* In₄AgZr₅ (space group P4/mmm, tetragonal), (101) slab, 9.2 Å film: vdW-DF3-opt1 density of states within about 0.2 eV of the Fermi level 0.936 states/eV per atom